Computed values

| Crystal | Case | Functional | Remark | Result |
|---|---|---|---|---|
| bare Si(100) slab with p(2×2) dimer buckling | C atom (bonded to 2 C and O) of intact adsorbed phenol, adsorbate coverage of 0.85 per nm² | PBEsol ΔSCF on r²SCAN+rVV10 geometries | less sure, as electrons probably drifted into a level that the hole pulls down | BE(C 1s) relative to E_vac of the surface prior to adsorption (single-line experimental calibration) 290.80 eV |
| hydroxylated α-Al2O3(0001), with 15.3 bridging OH per nm² | C atom (bonded to 3 H and C; one of 2 alike) of intact adsorbed Mg(EtCp)2, coverage 0.73 per nm² | HSE06 ΔSCF on r²SCAN+rVV10 geometries | its lab check passed, but had no case like this; partly dissociated, with a bond stretched by over 18% | BE(C 1s) relative to E_vac of the surface prior to adsorption (single-line experimental calibration) 288.18 eV |
| bare rutile TiO2(110) | C atom (in C2H5; bonded to 3 H and C) of the adsorbed product of the step ZnEt2 → ZnEt* + Et*, coverage 0.87 per nm² | r²SCAN ΔSCF on r²SCAN+rVV10 geometries | its lab check passed, but had no case like this; the product may have lower forms | BE(C 1s) relative to E_vac of the surface prior to adsorption (single-line experimental calibration) 289.92 eV |
| beta-Si3N4 (10-10) (clean surface) | C atom (bonded to 2 H, C and Zn; C-C 1.53 Å, C-Zn 1.99 Å) of intact adsorbed ZnEt2, adsorbate coverage of 0.76 per nm² | r²SCAN ΔSCF on r²SCAN+rVV10 geometries | its lab check passed, but had no case like this; at best metastable, as a reacted form is lower | BE(C 1s) relative to E_vac of the surface prior to adsorption (single-line experimental calibration) 287.82 eV |
| hydroxylated wurtzite ZnO(0001), with 5.6 bridging OH per nm² | C atom (in C6H15InN; bonded to 3 H and N; one of 2 alike) of the adsorbed product of the step O-H* + InMe2(dmp) → O-InMe(dmp)* + CH4 (dmp = 3-dimethylaminopropyl), coverage 0.92 per nm² | r²SCAN ΔSCF on r²SCAN+rVV10 geometries | its lab check passed, but had no case like this; the slab has an unscreened polarization field; the slab's own field lowers the top's lines by roughly 0.2 eV against the substrate's; the product may have lower forms | BE(C 1s) relative to E_vac of the surface prior to adsorption (single-line experimental calibration) 289.38 eV |
| adsorbate-free Ta(110) | C atom (bonded to O and 2 C, and to Ta of the surface; one of 2 alike) of intact adsorbed hexafluoroacetylacetone (enol), adsorbate coverage of 0.81 per nm² | RPBE ΔSCF on r²SCAN+rVV10 geometries | its lab check passed, but had no case like this | C 1s binding energy (referenced to the Fermi level, calibrated to one measured line) 285.83 eV |
| bare (10-10) face of GaN | C atom (bonded to O and 2 C, and to N of the surface) of intact adsorbed acetylacetone (enol), adsorbate coverage of 1.01 per nm² | PBEsol ΔSCF on r²SCAN+rVV10 geometries | its lab check passed, but had no case like this; at best metastable, as a reacted form is lower | BE(C 1s) relative to E_vac of the surface prior to adsorption (single-line experimental calibration) 292.28 eV |
| am-Ta2O5 with a surface OH concentration of 4.7 per nm² | C atom (in C8H19N2Ta; bonded to N and 3 C) of the adsorbed product of the step O-H* + O-Ta(NtBu)(NEt2)2* → (O)2Ta(NtBu)(NEt2)* + HNEt2 (earlier: Ta(NtBu)(NEt2)3 binds at O-H and loses NEt2 as HNEt2), adsorbate coverage of 0.79 per nm² | HSE06 ΔSCF on r²SCAN+rVV10 geometries | its lab check passed, but had no case like this; one small patch, and a learned potential made the glass; the surface is metastable, as it has a lower form; the product may have lower forms | BE(C 1s) relative to E_vac of the surface prior to adsorption (single-line experimental calibration) 290.21 eV |
| am-HfO2 with a surface OH concentration of 6.7 per nm² | C atom (in C4H10AlO; bonded to 3 H and Al) of the adsorbed product of the step O-H* + AlMe2(OiPr) → O-AlMe(OiPr)* + CH4, adsorbate coverage of 0.84 per nm² | HSE06 ΔSCF on r²SCAN+rVV10 geometries | its lab check passed, but had no case like this; one small patch, and a learned potential made the glass; the product may have lower forms | BE(C 1s) relative to E_vac of the surface prior to adsorption (single-line experimental calibration) 288.24 eV |
| adsorbate-free W(110) | C atom (bonded to 3 H and N, and to W of the surface) of intact adsorbed Ta(NMe2)5, adsorbate coverage of 0.88 per nm² | r²SCAN ΔSCF on r²SCAN+rVV10 geometries | its lab check passed, but had no case like this; partly dissociated, with a bond stretched by over 18%; at best metastable, as a reacted form is lower | C 1s binding energy (referenced to the Fermi level, calibrated to one measured line) 285.28 eV |
| AlN (0001) face with adsorbed fluorine (F/top-layer Al atomic ratio = 0.75) | C atom (in CH3; bonded to 3 H, and to Al of the surface) of reacted InMe3 (split into C2H6In (on Al and F) and CH3 (on Al)), adsorbate coverage of 1.00 per nm² | r²SCAN ΔSCF on r²SCAN+rVV10 geometries | its lab check passed, but had no case like this; the slab has an unscreened polarization field; the slab's own field lowers the top's lines by roughly 0.55 eV against the substrate's; other products may be lower | BE(C 1s) relative to E_vac of the surface prior to adsorption (single-line experimental calibration) 288.58 eV |
| TMS-silylated amorphous SiO2 with 2.1 O-SiMe3 and 2.1 OH per nm² | C atom (in C5H8O2; bonded to O and 2 C, and to C of the surface) of reacted acetylacetone (enol) (turned into C6H11O2 (with CH3 from the slab, on Si)), adsorbate coverage of 0.69 per nm² | HSE06 ΔSCF on r²SCAN+rVV10 geometries | its lab check passed, but had no case like this; one small patch, and a learned potential made the glass; the surface is metastable, as it has a lower form; other products may be lower | BE(C 1s) relative to E_vac of the surface prior to adsorption (single-line experimental calibration) 291.58 eV |
| monoclinic ZrO2(-111) hydroxylated to 4.5 bridged OH groups/nm² | C atom (bonded to H, 2 C and Mg; one of 5 alike) of intact adsorbed MgCp2, adsorbate coverage of 0.75 per nm² | r²SCAN ΔSCF on r²SCAN+rVV10 geometries | its lab check passed, but had no case like this; partly dissociated, with a bond stretched by over 18%; a bond of the surface opens | BE(C 1s) relative to E_vac of the surface prior to adsorption (single-line experimental calibration) 288.10 eV |
| Ir(111), with a quarter layer of O in fcc hollows (2×2) | C atom (bonded to 2 H and 2 C) of intact adsorbed EtCOOH, coverage 0.98 per nm² | RPBE ΔSCF on r²SCAN+rVV10 geometries | its lab check passed, but had no case like this; at best metastable, as a reacted form is lower; the hole is probably overscreened in this small cell | C 1s binding energy (referenced to the Fermi level, calibrated to one measured line) 285.46 eV |
| adsorbate-free Co(0001) | C atom (bonded to 3 H and C) of intact adsorbed BuSH, adsorbate coverage of 1.19 per nm² | RPBE ΔSCF on r²SCAN+rVV10 geometries | its lab check passed, but had no case like this; at best metastable, as a reacted form is lower; the hole is probably overscreened in this small cell | C 1s binding energy (referenced to the Fermi level, calibrated to one measured line) 284.97 eV |
| adsorbate-free Al(111) | C atom (in CH3; bonded to 3 H, and to Al of the surface) of the adsorbed product of the step OMe* → O* + CH3* (earlier: OMe is adsorbed alone), adsorbate coverage of 0.91 per nm² | PBEsol ΔSCF on r²SCAN+rVV10 geometries | its lab check passed, but had no case like this; the product may have lower forms | C 1s binding energy (referenced to the Fermi level, calibrated to one measured line) 283.44 eV |